First-principles data

formula; space group; system; theory; remark; result; measured
rock-salt indium monophosphide; Fm-3m; (001) in-plane biaxial strain of -0.5%; MS2; -; "density of states within about 0.2 eV of the Fermi level 0.504 states/eV per atom; mean Fermi velocity 7.016 10⁵ m/s"; -
TiCu5; F-43m; +0.5% axial strain in the [110] direction; DFT-r2SCAN; -; "density of states within about 0.2 eV of the Fermi level 0.668 states/eV per atom; energy relative to the unstrained cell 0.190 meV/atom; uniaxial stress, positive in tension 0.947 GPa"; -
HfTi2Ga4; Immm; at a pressure of 4 GPa; OFR2; -; density of states within about 0.2 eV of the Fermi level 0.454 states/eV per atom; -
FeCo5Pd; R3m; -2.4% axial strain in the [11-20] direction; DFT-r2SCAN; -; "density of states within about 0.2 eV of the Fermi level 0.794 states/eV per atom; spin polarisation near the Fermi level -65.70 %; largest spin moment on one atom 2.821 μB"; -
Cd3SnZnTe5; R3m; -; DFT-PBEsol; doubtful; density of states within about 0.2 eV of the Fermi level 0.175 states/eV per atom; -
Mo3Co3Ag2; Pmm2; -; DFT-HSE06; -; "density of states within about 0.2 eV of the Fermi level 0.517 states/eV per atom; spin polarisation near the Fermi level 5.31 %; largest spin moment on one atom 2.272 μB"; -
ordered AgGe0.5Si0.5Te2; Fmm2; -1% axial strain in the [001] direction; DFT-PBEsol; -; "density of states within about 0.2 eV of the Fermi level 0.062 states/eV per atom; energy relative to the unstrained cell 0.221 meV/atom; uniaxial stress, positive in tension -0.215 GPa"; -
Y4PSe2Te; P2/m; -; DFT-PBEsol; -; density of states within about 0.2 eV of the Fermi level 0.379 states/eV per atom; -
nickeline (NiAs); P63/mmc; +2.25% biaxial strain in the (0001) plane; WC; -; "density of states within about 0.2 eV of the Fermi level 0.640 states/eV per atom; mean Fermi velocity 5.093 10⁵ m/s"; -
TaSe2 (tantalum(IV) selenide); Fmm2; (010) in-plane biaxial strain of -1%; HSEsol+SOC; -; "density of states within about 0.2 eV of the Fermi level 0.487 states/eV per atom; mean Fermi velocity 3.915 10⁵ m/s"; -
CoPt3; Pm-3m; -1.5% axial strain in the [110] direction; DFT-r2SCAN; -; "density of states within about 0.2 eV of the Fermi level 0.771 states/eV per atom; mean Fermi velocity 4.225 10⁵ m/s; spin polarisation near the Fermi level -12.32 %; largest spin moment on one atom 2.272 μB; energy relative to the unstrained cell -64.06 meV/atom; uniaxial stress, positive in tension -4.832 GPa"; unstrained CoPt3 (L1_2 ordered, Pm-3m): ordered moment 1.64 μB (for Co, bulk, chemically ordered, polarized neutron scattering)
β-tungsten monoboride; -; +1.6% axial strain in the [010] direction; AM05; -; "density of states within about 0.2 eV of the Fermi level 0.413 states/eV per atom; mean Fermi velocity 6.537 10⁵ m/s"; -
PtCuF4; Immm; +3% axial strain in the [100] direction; DFT-HSE06; -; "density of states within about 0.2 eV of the Fermi level 0.140 states/eV per atom; spin polarisation near the Fermi level -56.98 %"; -
Mn2Rh3As; P-3m1; in the Mn2Rh3Sb lattice; DFT-PBEsol; -; "density of states within about 0.2 eV of the Fermi level 0.613 states/eV per atom; spin polarisation near the Fermi level 12.06 %; largest spin moment on one atom 3.772 μB"; -
Ag4In3; I4/mmm; at a pressure of 20 GPa; DFT-PBEsol; -; density of states within about 0.2 eV of the Fermi level 0.253 states/eV per atom; -
HfRh5; Cmmm; -; DFT-PBEsol; -; density of states within about 0.2 eV of the Fermi level 1.145 states/eV per atom; -
HfTi5Sn2O; Cm; -; DFT-r2SCAN; -; density of states within about 0.2 eV of the Fermi level 0.821 states/eV per atom; -
FeNiMn2O6; R3; on the lattice of FeNiTi2O6; DFT-PBEsol; doubtful: the run may have ended in a false, metastable or unconverged electronic or spin state; "density of states within about 0.2 eV of the Fermi level 0.967 states/eV per atom; spin polarisation near the Fermi level -22.28 %; largest spin moment on one atom 3.735 μB"; -
CeCo3B2; P6/mmm; (0001) in-plane biaxial strain of +2%; DFT-PBEsol; -; "density of states within about 0.2 eV of the Fermi level 0.673 states/eV per atom; energy relative to the unstrained cell 8.592 meV/atom; mean in-plane stress, positive in tension 5.689 GPa"; -
Cd2Pb; Fm-3m; on the lattice of Mg2Pb; DFT-r2SCAN; -; "density of states within about 0.2 eV of the Fermi level 0.257 states/eV per atom; mean Fermi velocity 10.73 10⁵ m/s"; -
Fe4NiAl2; R-3m; at 2 GPa; MS-B86bl; -; "density of states within about 0.2 eV of the Fermi level 0.444 states/eV per atom; spin polarisation near the Fermi level 2.11 %; largest spin moment on one atom 2.248 μB"; -
Mg2CuAl; P6_3/mmc; -; WC; -; density of states within about 0.2 eV of the Fermi level 0.307 states/eV per atom; -
hexagonal WC; P-6m2; +2.4% uniaxial strain along [1-100]; HSEsol; -; "density of states within about 0.2 eV of the Fermi level 0.100 states/eV per atom; energy relative to the unstrained cell 12.81 meV/atom; uniaxial stress, positive in tension 16.70 GPa"; -
TaNbAsBi; Cm; -; DFT-r2SCAN; -; density of states within about 0.2 eV of the Fermi level 0.233 states/eV per atom; -
InGa4P2N2Sb; Cm; at a pressure of 5 GPa; mBEEF; -; density of states within about 0.2 eV of the Fermi level 0.103 states/eV per atom; -
MnFe4Co4Ni; P4mm; -; DFT-PBEsol; -; "density of states within about 0.2 eV of the Fermi level 1.339 states/eV per atom; spin polarisation near the Fermi level 0.17 %; largest spin moment on one atom 2.296 μB"; -
LaPdIn; P-6m2; -; SCAN+rVV10; -; "density of states within about 0.2 eV of the Fermi level 0.777 states/eV per atom; mean Fermi velocity 4.470 10⁵ m/s"; -
C11b Cr2Al; I4/mmm; +1% uniaxial strain along [100]; HSE12; -; "density of states within about 0.2 eV of the Fermi level 0.394 states/eV per atom; mean Fermi velocity 5.599 10⁵ m/s"; -
Co4Ga; I4/m; -2.4% biaxial strain in the (001) plane; DFT-PBEsol; -; "density of states within about 0.2 eV of the Fermi level 1.317 states/eV per atom; spin polarisation near the Fermi level -64.38 %; largest spin moment on one atom 1.311 μB; magnetocrystalline anisotropy (positive for an easy axis) 0.136 meV/atom; magnetocrystalline anisotropy per volume (positive for an easy axis) 2.043 MJ/m³; orbital moment of the most magnetic element 0.068 μB"; -
Zr4C2SbS; P-6m2; -; WC; -; density of states within about 0.2 eV of the Fermi level 0.373 states/eV per atom; -
CrC (chromium monocarbide); Fm-3m; (001)-plane biaxial strain: -3%, cell clamped out of plane; AM05; -; "density of states within about 0.2 eV of the Fermi level 0.933 states/eV per atom; mean Fermi velocity 3.496 10⁵ m/s; largest spin moment on one atom 0.000 μB; energy relative to the unstrained cell 40.40 meV/atom; mean in-plane stress, positive in tension -31.20 GPa"; -
Nb5Cu3; P4/mmm; -; DFT-PBEsol; -; density of states within about 0.2 eV of the Fermi level 0.863 states/eV per atom; -